Compound	Symmetry	Functional	Result
YAu2Al4Si	P4/nmm	r2SCAN	interband imaginary permittivity ε″ at 0.5 eV 43; interband imaginary permittivity ε″ at 0.75 eV 40; interband imaginary permittivity ε″ at 1 eV 28; interband imaginary permittivity ε″ at 1.25 eV 23; interband imaginary permittivity ε″ at 1.5 eV 20; interband imaginary permittivity ε″ at 2 eV 20
HfCoB4	No. 55	r2SCAN	ε_1 at 633 nm 1.1; dielectric loss factor ε″ at 633 nm wavelength 16
Hg2SiF6	No. 2	HSE06	calculated band gap 4.1 eV
Pt(PO4)(OH)	No. 2	r2SCAN	first-neighbor distance r(H–O) 0.99 Å; first-neighbor distance r(P–O) 1.53 Å; first-neighbor distance r(Pt–O) 1.99 Å
Na2V(SO4)F3	No. 2	r2SCAN+U	vanadium 3d occupation number per atom 3.0; centroid of the occupied V 3d PDOS (E_VBM = 0) -2.33 eV; sulfur 3p occupation number per atom 1.2; centroid of the occupied S 3p PDOS (E_VBM = 0) -7.53 eV; oxygen 2p occupation number per atom 4.9; centroid of the occupied O 2p PDOS (E_VBM = 0) -4.26 eV
BaCaMgIn	No. 216	r2SCAN	bare conduction-electron plasma energy E_p 3.77 eV; lowest plasmon frequency 9.40 eV; LSPR quality factor −ε′/ε″ (λ = 633 nm) 0.28; solar absorptance at zero transmittance 40 %; T_vis of a 10 nm film 27 %; average interband contribution to Im(ε) in the 800–2500 nm range 26
LaMg2Ag2In2	R-3m	r2SCAN	stiffness matrix element C11 115 GPa; stiffness matrix element C12 41.3 GPa; stiffness matrix element C13 32.4 GPa; stiffness matrix element C33 85.3 GPa; stiffness matrix element C44 25.2 GPa; stiffness matrix element C14 20.1 GPa
ordered Mg0.2Cd0.8Te	No. 160	r2SCAN+rVV10 shifted to the HSE06 gap	n_o(589 nm) 2.93; real part of the refractive index for E ∥ c at 589 nm 2.92